PoCl in C2/m; optPBE-vdW; volume per atom 32.8 Å3/atom